BEEF-vdW gives NiSSe [No. 198] a reflectivity R(λ = 589 nm) of 52.93 %, a 589 nm refractive index of 3.141, an imaginary refractive index (589 nm) of 3.090, a 193 nm refractive index of 1.979 and an imaginary refractive index (193 nm) of 1.583.

r2SCAN predicts that F₃H₆NiO₃ [No. 160] has a reflectivity R(λ = 589 nm) of 8.018 %, a 589 nm refractive index of 1.745, an imaginary refractive index (589 nm) of 0.232, a 193 nm refractive index of 1.340 and an imaginary refractive index (193 nm) of 0.535.

PBEsol predicts that GePd₃ [No. 59] has a reflectivity R(λ = 589 nm) of 57.55 %, a 589 nm refractive index of 2.550, an imaginary refractive index (589 nm) of 3.380, a 193 nm refractive index of 1.655 and an imaginary refractive index (193 nm) of 1.838.

PBEsol gives Cu₅Ta [No. 12] a reflectivity R(λ = 589 nm) of 59.94 %, a 589 nm refractive index of 2.632, an imaginary refractive index (589 nm) of 3.618, a 193 nm refractive index of 1.428 and an imaginary refractive index (193 nm) of 2.056.

revTPSS predicts that zeta′-Au₅Sn has a reflectivity R(λ = 589 nm) of 70.08 %, a 589 nm refractive index of 1.722, an imaginary refractive index (589 nm) of 3.952, a 193 nm refractive index of 1.570 and an imaginary refractive index (193 nm) of 1.686.

HSE06 predicts that Ca3Ga2O6 [I4/mmm] (-1% uniaxial strain along [100]) has a reflectivity R(λ = 589 nm) of 9.310 %, a 589 nm refractive index of 1.878, an imaginary refractive index (589 nm) of 0.000, a 193 nm refractive index of 2.177 and an imaginary refractive index (193 nm) of 0.232.

PBEsol predicts that SnSi6C3Ge4 [Cm] (+1.5% uniaxial strain along [100]) has a reflectivity R(λ = 589 nm) of 54.54 % and an imaginary refractive index (193 nm) of 2.404.

TPSS gives C₂GaNb₄Pb [No. 187] a reflectivity R(λ = 589 nm) of 51.11 %, a 589 nm refractive index of 3.554, an imaginary refractive index (589 nm) of 2.888, a 193 nm refractive index of 1.823 and an imaginary refractive index (193 nm) of 2.562.

r2SCAN gives Al₅CoIr₄ [No. 123] ((001) plane strained biaxially by -1.2%) a reflectivity R(λ = 589 nm) of 46.41 %, a 589 nm refractive index of 2.925, an imaginary refractive index (589 nm) of 2.535, a 193 nm refractive index of 2.297 and an imaginary refractive index (193 nm) of 1.367.

r2SCAN predicts that C₂Cr₄GaNi [No. 187] has a reflectivity R(λ = 589 nm) of 59.17 %, a 589 nm refractive index of 3.335, a 193 nm refractive index of 1.867 and an imaginary refractive index (193 nm) of 2.933.

PBEsol gives hexagonal Si₂W [No. 180] a reflectivity R(λ = 589 nm) of 54.71 %, a 589 nm refractive index of 5.274, an imaginary refractive index (589 nm) of 2.687, a 193 nm refractive index of 2.332 and an imaginary refractive index (193 nm) of 3.647. Experiment gives Si2W (C11b, I4/mmm) a refractive index of 3.369 (single crystal, at 400 nm, along c, reflectivity and ellipsometry).

PBEsol gives CaO₁₂Zn₇ [No. 204] (same cell size and shape as CaMn₇O₁₂) a reflectivity R(λ = 589 nm) of 65.06 %, a 589 nm refractive index of 0.937, an imaginary refractive index (589 nm) of 2.641, a 193 nm refractive index of 1.751 and an imaginary refractive index (193 nm) of 0.363.

r2SCAN gives C₂GaNb₄P [No. 187] (pressurized to 4.5 GPa) a reflectivity R(λ = 589 nm) of 48.21 %, a 589 nm refractive index of 3.621, an imaginary refractive index (589 nm) of 2.571, a 193 nm refractive index of 2.311 and an imaginary refractive index (193 nm) of 2.275.

r2SCAN gives Ni₂PdSi₂ [No. 139] (pressurized to 6 GPa) a reflectivity R(λ = 589 nm) of 57.87 %, a 589 nm refractive index of 3.035, an imaginary refractive index (589 nm) of 3.541, a 193 nm refractive index of 1.752 and an imaginary refractive index (193 nm) of 2.003.

r2SCAN predicts that AsCdGe₂P₃Sn [No. 1] has a reflectivity R(λ = 589 nm) of 40.14 %, a 589 nm refractive index of 3.899, an imaginary refractive index (589 nm) of 1.433, a 193 nm refractive index of 1.248 and an imaginary refractive index (193 nm) of 2.462.

PBEsol predicts that Hf₂InV [No. 123] (+1% biaxial strain parallel to (001), zero out-of-plane strain) has a reflectivity R(λ = 589 nm) of 50.69 %, a 589 nm refractive index of 4.223, an imaginary refractive index (589 nm) of 2.641, a 193 nm refractive index of 1.167 and an imaginary refractive index (193 nm) of 1.943.

mTASK predicts that HfS₅ [No. 63] (remark: doubtful) has a reflectivity R(λ = 589 nm) of 32.24 % and an imaginary refractive index (589 nm) of 1.440.

r2SCAN gives Ga₂InPt₈Ti₂Zn₃ [No. 139] a reflectivity R(λ = 589 nm) of 54.05 %, an imaginary refractive index (589 nm) of 3.078 and an imaginary refractive index (193 nm) of 2.071.

r2SCAN predicts that Cu₂HgS₂Se₂Sn [No. 1] (pressurized to 2 GPa) has a reflectivity R(λ = 589 nm) of 29.32 %, a 589 nm refractive index of 3.020, an imaginary refractive index (589 nm) of 0.965, a 193 nm refractive index of 2.088 and an imaginary refractive index (193 nm) of 1.639.

LDA predicts that As₄HgMg₄Zn [No. 156] has a reflectivity R(λ = 589 nm) of 45.06 %, a 589 nm refractive index of 4.554, an imaginary refractive index (589 nm) of 1.520, a 193 nm refractive index of 0.885 and an imaginary refractive index (193 nm) of 2.413.

r2SCAN gives CuIrW [No. 107] a reflectivity R(λ = 589 nm) of 55.84 %, a 589 nm refractive index of 4.076, an imaginary refractive index (589 nm) of 3.339 and a 193 nm refractive index of 1.476.

TM predicts that NbCu3 [Fm-3m] has a reflectivity R(λ = 589 nm) of 54.36 %, a 589 nm refractive index of 2.792, an imaginary refractive index (589 nm) of 3.177, a 193 nm refractive index of 1.503 and an imaginary refractive index (193 nm) of 2.355.

PBEsol gives Al₂B₄Nb [No. 71] a reflectivity R(λ = 589 nm) of 48.62 %, a 589 nm refractive index of 3.160, an imaginary refractive index (589 nm) of 2.701, a 193 nm refractive index of 2.120 and an imaginary refractive index (193 nm) of 2.865.

r2SCAN predicts that Ga3AlNSb3 [R3m] has a reflectivity R(λ = 589 nm) of 32.48 %, a 589 nm refractive index of 3.530, an imaginary refractive index (589 nm) of 0.625, a 193 nm refractive index of 1.091 and an imaginary refractive index (193 nm) of 2.320.

PBEsol predicts that CrFeGaRu [No. 216] (same cell size and shape as CrRuFeAl) has a reflectivity R(λ = 589 nm) of 66.10 %, a 589 nm refractive index of 4.813, a 193 nm refractive index of 1.044 and an imaginary refractive index (193 nm) of 1.982.

PBEsol predicts that AgAu [Pmma] has a reflectivity R(λ = 589 nm) of 75.26 %, an imaginary refractive index (589 nm) of 3.166 and an imaginary refractive index (193 nm) of 1.218.

r2SCAN predicts that EuFSbZn [No. 129] has a reflectivity R(λ = 589 nm) of 28.12 %, a 589 nm refractive index of 3.204, an imaginary refractive index (589 nm) of 0.396, a 193 nm refractive index of 0.696 and an imaginary refractive index (193 nm) of 1.782.

r2SCAN gives Mg₂MoSe₅ [No. 63] (pressurized to 15 GPa) a reflectivity R(λ = 589 nm) of 52.91 %, an imaginary refractive index (589 nm) of 3.000, a 193 nm refractive index of 2.094 and an imaginary refractive index (193 nm) of 1.904.

TM gives Ag8Al [C2/m] a reflectivity R(λ = 589 nm) of 90.43 %, a 589 nm refractive index of 0.382, an imaginary refractive index (589 nm) of 3.748, a 193 nm refractive index of 0.995 and an imaginary refractive index (193 nm) of 1.321.

SCAN predicts that K2BaPtO4 [I-4m2] has a reflectivity R(λ = 589 nm) of 24.45 %, a 589 nm refractive index of 1.375, an imaginary refractive index (589 nm) of 1.280, a 193 nm refractive index of 2.409 and an imaginary refractive index (193 nm) of 0.925.

LAK gives BiO₆Ru₂ [No. 162] a reflectivity R(λ = 589 nm) of 15.38 %, a 589 nm refractive index of 2.038, an imaginary refractive index (589 nm) of 0.635, a 193 nm refractive index of 2.349 and an imaginary refractive index (193 nm) of 1.691.

PBEsol predicts that AlMn₄Ti [No. 216] (-4.5% biaxial strain parallel to (111), zero out-of-plane strain) has a reflectivity R(λ = 589 nm) of 64.89 %, a 589 nm refractive index of 3.308, an imaginary refractive index (589 nm) of 4.373, a 193 nm refractive index of 1.142 and an imaginary refractive index (193 nm) of 2.536.